We ran RPBE on rescaled r²SCAN geometries on a freestanding 0.92-nm-thick (111)-oriented thin film of TiAl (P4/mmm, No. 123) (4-atomic-layer film at 300 K, current flow parallel to [112̄], indexed in the four-atom cell setting) (remark: not checked against measurements; functionals differ widely on its moments) and found that its ballistic conductance per width is 5.69 G₀/nm, its ballistic conductance per cross-sectional area is 0.471 ×10¹⁵ S/m², its ratio to the bulk's ballistic conductance per area is 0.590, its ratio to the bulk's conductivity (at the same constant relaxation time) is 0.413 and its share of the ballistic conductance in the majority spin channel is 57 %.
When CHCHC* dissociation into CHC* and CH* on O-precovered Rh(111) (7.9 O/nm²) (surface cell area 1.01 nm²) is calculated with harmonic transition-state theory on RPBE//rev-vdW-DF2 (remark: the layer rearranges into a higher form than its reference, and a lower one may exist; the search may have missed a lower arrangement of the layer), the log10 of the forward rate constant in s⁻¹ (200 °C) is -2.1, the log10 of the forward rate constant in s⁻¹ (300 °C) is 0.6, the log10 of the forward rate constant in s⁻¹ (400 °C) is 2.5 and the log10 of the backward rate constant in s⁻¹ (300 °C, per site at unit coverages) is 3.6.
When Cl at the Σ11 (113) symmetric tilt boundary about [11̄0] in fcc Cu (Cu-site substitution, solute areal density 1.18 nm⁻²) is calculated with r2SCAN meta-GGA, the shortest Cl-Cu distance is 2.34 Å, the Bader charge of the Cl solute is -0.61 e and the expansion normal to the boundary, relative to the clean one is 0.06 Å.
We ran ωB97X-D3(BJ) on the association complex formed by SiHCl₃ and AlI₃ in the gas phase before they exchange ligands to yield SiCl₃I and AlHI₂ (singlet spin state) and found that its Al-H distance (bond that the reaction forms) is 3.24 Å and its Al-H Mayer bond order (bond that the reaction forms) is 0.00.
We ran HSE06 hybrid DFT on a single Cl-for-O substitution in amorphous-phase InGaZnO₄ (O site, defect-free cell: d(O–Ga) = 1.90 Å, d(O–Zn) = 2.13 Å, d(O–In) = 2.18, 2.25 Å) (remark: a learned potential made the glass; not checked against measurements; one site in one model; the ion has left its site, so it's more like an interstitial near a neutral vacancy; includes a lasting rearrangement of the glass) and found that its transition level below conduction band (+1/-1) is -0.59 eV.
We ran r²SCAN-D4/SMD//B3LYP-D4 on HF + In(OH)₂(AsH₂)(H₂O) → AsH₃ + InF(OH)₂(H₂O) (in water) (pure water as a continuum only, non-dissociated solutes at 1 mol/L) (remark: checked against only a few measurements; the continuum hydrates HF too weakly) and found that its Gibbs energy of reaction at 25 °C is -1.9 kJ/mol.
When an isolated pair of neutral K and Ga atoms (lowest electronic state found, relative to the separate atoms) is calculated with scalar-relativistic CCSD(T) (remark: not checked against measurements), the interaction energy (0.5 Å apart) is 1126.5 eV, the interaction energy (0.6 Å apart) is 601.9 eV, the interaction energy (0.7 Å apart) is 349.1 eV, the interaction energy (0.8 Å apart) is 218.5 eV, the interaction energy (0.9 Å apart) is 143.8 eV and the interaction energy (1 Å apart) is 96.79 eV.
We ran r²SCAN + Boltzmann transport with a constant mean free path on CsCl-type ScZn (r2SCAN-optimized geometry) (remark: this method missed its lab check; the mean Hall coefficient's sign depends on the scattering that is assumed) and found that its ordinary weak-field Hall coefficient at 295 K (negative if electron-like) is 1.23 ×10⁻¹⁰ m³/C.
We ran PBE0-D3(BJ)/SMD//B3LYP-D4 on the aqueous cleavage of the Ge-H bond of GeH(GeH3)2-H (a cluster model of germanium) by H3PO4 (3 further explicit waters, etchant at 1 mol/L, direct path with no adduct) (remark: this method missed its lab check; the change with temperature is unreliable; ωB97M-V's barriers for Ge and SiGe are far above those from measured etch rates) and found that its log10 of the Eyring rate per bond in s⁻¹ (80 °C, 1 mol/L of etchant) is -10.0 and its log10 of the Eyring rate per bond in s⁻¹ (160 °C, 1 mol/L of etchant) is -7.6.
We ran ωB97M-V//PBE0-D3(BJ) on the gas-phase reaction As(OMe)3 → AsH(OMe)2 + HCHO (remark: not checked against measurements) and found that its reaction enthalpy at 298 K is 129.8 kJ/mol, its Gibbs energy of reaction at 298 K and 1 bar is 84 kJ/mol, its Gibbs energy of reaction at 500 K and 1 bar is 51 kJ/mol and its Gibbs energy of reaction at 700 K and 1 bar is 18 kJ/mol.
We ran transition-state theory on r²SCAN+rVV10 on a single Co adatom on Si(100)-(2×1), with one Cl on each dimer atom (remark: this method missed its lab check on barriers; the search for paths was incomplete; it lies within the top layers, so is no ordinary adatom; may depend on the cell and k-mesh; functionals disagree on its spin) and found that its rate per path of hopping in the easiest direction (25 °C) is 8.2e-07 s⁻¹, its rate per path of hopping in the easiest direction (100 °C) is 0.0057 s⁻¹, its rate per path of hopping in the easiest direction (250 °C) is 140 s⁻¹ and its rate per path of hopping in the easiest direction (400 °C) is 38000 s⁻¹.
We ran r²SCAN on HSE06 geometries on interstitial O next to interstitial O in β-Ga2O3 (C2/m) (charge +1, spin 1/2, about C1 symmetry, nucleus: Ga with 6 O at 1.91 to 2.04 Å, 2.02 Å from the atom with the most spin) (remark: this charge is never the stable one; the isotropic part lacks core polarization; in a test radical the isotropic part was over 25% off the all-electron value) and found that its isotropic ⁶⁹Ga hyperfine coupling a is -49.1 MHz and its axial ⁶⁹Ga hyperfine coupling b (A∥ = a + 2b) is 1.76 MHz.